Calculated properties

gaseous SbHCl2, name: dichlorohydridoantimony / binary-encounter-Bethe (BEB) theory on G0W0 levels//ωB97X-D3(BJ) (remark: not checked against measurements) / total electron impact ionisation cross-section at 100 eV: 11.1 Å² / total electron impact ionisation cross-section at 200 eV: 8.28 Å² / total electron impact ionisation cross-section at 500 eV: 4.62 Å² / total electron impact ionisation cross-section at 1000 eV: 2.74 Å²
hydroxylated α-cristobalite SiO2(101) (single silanols, 4.9 OH/nm²), reaction O-SiH2(NEt2)* + H2O2 → O-SiH2(OOH)* + HNEt2 (co-reactant's ligand exchange; following O-H* + SiH2(NEt2)2 → O-SiH2(NEt2)* + HNEt2; the grafted Si is bonded to one O of the surface), computational cell spanning 1.63 nm^2 / transition-state theory on RPBE//r2SCAN+rVV10 (remark: r2SCAN+rVV10 missed its lab check on barriers; other bonds change too) / base-10 log of the elementary-step rate constant, in s⁻¹, from the adsorbed initial state at 300 °C: 6.1 / base-10 log of the elementary-step rate constant, in s⁻¹, from the adsorbed initial state at 400 °C: 7.1
baddeleyite-type hafnium dioxide, Zr–Ti complex (ZrHf–TiHf), charge -1, spin 1/2, about C1 symmetry, nucleus: O with 1 Ti at 2.03 Å, 1 Zr at 2.03 Å and 1 Hf at 2.09 Å, 2.03 Å from the atom with the most spin / hybrid DFT (HSE06) / local p-channel spin population (PAW-sphere projection): -0.002 electrons
the aqueous cleavage of the Si-N bond of Si(NH2)F2-N(SiH3)2 (a cluster model of silicon nitride) by two HF, 3 further explicit waters, etchant at 1 mol/L, its parts already together, associative path / LC-ωPBE-D3(BJ)/SMD//B3LYP-D4 (remark: this method missed its lab check) / G_rel of the reactant complex (RC) at 25 °C, with the infinitely separated reactants set to zero: 36.0 kJ mol⁻¹ / ΔG for forming the first intermediate, an adduct, from the separate reactants at 25 °C: -29.6 kJ mol⁻¹ / ΔG(TS2, Si–F formation + H transfer) vs. separated reactants at 25 °C: -19.9 kJ mol⁻¹ / relative Gibbs energy of the adduct INT2 (25 °C, separated reactants as zero): -48.9 kJ mol⁻¹ / Gibbs energy ΔG of transition state 3 (involving 2 hydrogen transfers) at 25 °C referenced to the reactants at infinite separation: -44.5 kJ mol⁻¹ / free energy of adduct intermediate IM3 with respect to the isolated reactants at 25 °C: -94.2 kJ mol⁻¹